First-principles data

formula, symmetry, theory, result
Pt₄As₇N, "R3, No. 146", GGA-PBEsol, ρ_calc 10.79 g/cm^3; mean nearest-neighbour distance 2.325 Å; unit-cell edge length a 8.276 Å; c-axis lattice parameter 10.26 Å; average N nearest-neighbor distance 1.947 Å; average As nearest-neighbor distance 2.324 Å
Zn₃Ti₃N, "Fd-3m, No. 227", r²SCAN, enthalpy of formation -0.81 eV atom⁻¹